DFT results

ordered Ga₀.₁₂₅Al₀.₈₇₅ (No. 123), temperature: 800 by PET-MAD => linear thermal expansivity α averaged over 300–800 K in MD with a foundation potential 30.2 10⁻⁶/K, thermal expansion anisotropy (max − min over the cell axes) from 300 K to 800 K in MD with a universal interatomic potential 3.5 10⁻⁶/K